{"formula": "V2Ca2BaO8", "sg": "No. 148", "xc": "r2SCAN meta-GGA", "mean atomic volume [A^3/atom]": 13.6}
{"formula": "AlInCu2Te4", "sg": "No. 82", "case": "Co(Al) defect", "xc": "r2SCAN+rVV10, against HSE06's band edges", "donor ionization energy ΔED from the conduction band edge [eV]": 1.52, "EA − EV [eV]": 0.15, "depth of the defect's deepest level from the nearer band edge [eV]": 0.15}
{"formula": "BeY2CaO5", "sg": "No. 33", "xc": "r2SCAN meta-GGA", "bulk elastic modulus [GPa]": 162}
{"formula": "ilmenite-type MgGeO3", "sg": "No. 148", "xc": "PBE0", "formation enthalpy [eV atom⁻¹]": -2.21, "measured": "MgGeO3 (phase not stated): formation enthalpy -1208.3 kJ/mol (298 K)"}
{"formula": "Al3CuNb2", "sg": "No. 166", "xc": "r2SCAN meta-GGA", "density ρ [g/cm^3]": 6.06, "formation energy with respect to competing phases [meV/atom]": -77, "E_coh [eV atom⁻¹]": 5.08, "DOS at the Fermi level [per eV per atom]": 0.10}
{"formula": "CoLu8Ge3O20", "sg": "No. 1", "xc": "HSEsol", "calculated Eg [eV]": 3.15}
{"formula": "AlNiAg2F7 weberite", "xc": "r2SCAN+U", "shear modulus G [GPa]": 30, "Young's modulus (Y) [GPa]": 81}
{"formula": "BiHgO3", "sg": "R3", "xc": "a fit to the RPA's screening (on r2SCAN's bands)", "screening parameter μ [Å⁻¹]": 1.35}